Calculated properties

transition-state theory on r2SCAN+rVV10 gives the reaction O-SiH3* + MeOH → O-SiH2(OMe)* + H2 (co-reactant's ligand exchange; following O-H* + SiH3(NiPr2) → O-SiH3* + HNiPr2; the grafted Si is bonded to one O of the surface) on α-cristobalite SiO2(101) with 4.9 single silanols per nm² (1.63 nm² cell) (remark: this method missed its lab check on barriers; a higher saddle may lie on the way) a decadic logarithm of the rate of passage over the barrier (s⁻¹ per empty site) starting from gas at 1 Torr and 100 °C of -6.9, a decadic logarithm of the rate of passage over the barrier (s⁻¹ per empty site) starting from gas at 1 Torr and 200 °C of -5.5, a decadic logarithm of the rate of passage over the barrier (s⁻¹ per empty site) starting from gas at 1 Torr and 300 °C of -4.7, a decadic logarithm of the rate of passage over the barrier (s⁻¹ per empty site) starting from gas at 1 Torr and 400 °C of -4.0, a log_10 k(100 °C) for barrier crossing by the adsorbed reactant (k in s⁻¹) of -6.0 and a log_10 k(200 °C) for barrier crossing by the adsorbed reactant (k in s⁻¹) of -2.6.